Simulation summary

PBE predicts that orthorhombic Ga3P2As (Imm2) has an atomic volume of 21.8 Å³ per atom.
PBE gives monoclinic AgCuO2 (C2/m) (-2% biaxial strain in the (001) plane) (remark: doubtful: the result may have an error that comes from the set-up or the analysis) an ε_zz (z normal to the (001) plane) of 3.500 %.
PBE gives orthorhombic TiVSi4 (Amm2) an atomic volume of 13.7 Å³ per atom.
HSE06@PBE predicts that CaGa2GeO6 (R-3) (at 3 GPa) has a calculated energy gap of 5.54 eV.
LDA predicts that rhombohedral GeBi2Te4 (R-3m) (-3% biaxial strain in the (0001) plane, other dimensions held) has a strain energy of 20.43 meV per atom and an average in-plane stress (tensile positive) of -3.675 GPa.
SevenNet-0 (machine-learned potential) gives trigonal Hg4SSe2Te (P3m1) a min. optical phonon freq. at Γ (imag. as negative) of 14.83 cm⁻¹.
PBEsol gives alumotantite (AlTaO4) (+2% uniaxial strain along [010]) a strain energy of 3.723 meV per atom and a uniaxial stress (tension positive) of 6.128 GPa.
SevenNet-0 (machine-learned potential) predicts that orthorhombic BaSnRu2O6 (Imm2) has a formation enthalpy of -1.40 eV atom⁻¹.
PBE+D3(BJ) predicts that trigonal Sn3SiSe8 (P-3m1) (-2.25% biaxial strain in the (0001) plane) has an ε_zz (z normal to the (0001) plane) of 2.001 %.
PBEsol gives monoclinic LaCoP3 (C2/m) a net spin moment of 0.11 Bohr magnetons per atom.
PBE gives rhombohedral Pb2HfSnO6 (R3m) a formation enthalpy of -1.93 eV atom⁻¹.
r²SCAN predicts that cubic Pb2TiMoO6 (Fm-3m) (remark: doubtful) has a degree of spin polarisation around E_F of 75.82 % and a largest local spin magnetic moment μ_spin of 1.427 Bohr magnetons.
revPBE predicts that alpha-quartz GeO2 (P3221) (+1% biaxial strain in the (0001) plane) has a calculated energy gap of 3.56 eV. In experiments on unstrained GeO2 (hexagonal, quartz type, P3121), the band gap is 6.6 eV.
vdW-DF-cx gives bronze-phase TiO2 (-0.75% uniaxial strain along [010]) (remark: doubtful) a hole conductivity effective mass (directional harmonic mean) of 3.876 m₀. Measurements on unstrained TiO2 (anatase, I41/amd) find a hole mass of 0.8 m_e (298 K).
PET-OMat-S (machine-learned potential) gives trigonal B3NPAs (P3m1) a min. optical phonon freq. at Γ (imag. as negative) of 163.1 cm⁻¹.
PBE predicts that trigonal TiCrAlC (P-3m1) (-2% biaxial strain in the (0001) plane) has a cell length a of 2.903 Å, a cell length c of 13.29 Å, a ρ_calc of 4.753 g/cm3, a nearest-neighbor distance averaged over all atoms of 2.179 Å, a minimum first-shell distance around Cr of 1.974 Å and a d_max from Cr to its first coordination shell of 1.974 Å.